Calculated properties

Within GGA-PBEsol, SnWO5 in Pm (+0.8% biaxial strain in the (001) plane) (remark: doubtful) is found to have a harmonic average of the effective mass of holes over crystal directions of 2.096 m₀.
Within GGA-PBE, cubic SZn is found to have a harmonic average of the effective mass of holes over crystal directions of 0.363 m₀ and a highest Γ-point phonon frequency of the simulation cell of 309.4 cm⁻¹. In experiments on SZn (F-43m), the hole mass is 0.59 m_e (zincblende, 300 K).
hexagonal MoSeTe in P-6m2 was studied in DFT-LDA (remark: doubtful: the gap is so narrow that the bands may be inverted), where its harmonic average of the effective mass of holes over crystal directions equals 1.009 m₀.
trigonal gold bismuth indium oxide (Au2BiInO4) in P-3m1 was studied in vdW-DF-cx (remark: doubtful: the gap is so narrow that the bands may be inverted), where its harmonic average of the effective mass of holes over crystal directions equals 1.512 m₀.
Within GGA-PBEsol, monoclinic BN4Sc3 in Pm is found to have a harmonic average of the effective mass of holes over crystal directions of 0.938 m₀.
Within r2SCAN+D3(BJ), trigonal Br2ClCuNa2 in P3m1 (remark: doubtful) is found to have a harmonic average of the effective mass of holes over crystal directions of 2.657 m₀.
h-BN in P63/mmc was studied in rev-vdW-DF2 (remark: doubtful), where its harmonic average of the effective mass of holes over crystal directions equals 0.934 m₀.
tetragonal potassium scandium titanium oxide (KScTi2O6) in P4/mmm was studied in GGA-PBE (remark: doubtful), where its harmonic average of the effective mass of holes over crystal directions equals 1.158 m₀.